Computed values

Calculations on a substrate-free TiO<sub>2</sub> film (tetragonal rutile, P42/mnm) with (110) orientation and 4 layers of cations (2×1 cell, 1 × (O → 2 Cl) on each face, 38 Å² cell) with r²SCAN on r²SCAN+rVV10 geometries (remark: not checked against measurements) yield a surface energy (mean of both faces, relative to the crystal and free HCl and H2O at 0 K) of 0.3 J m-2, a ΔE per O → 2 Cl exchange vs. the bare slab (HCl in, H<sub>2</sub>O out, negative if favorable) of -0.652 eV and a magnitude of the vacuum-level offset between the two faces of 0.00 eV.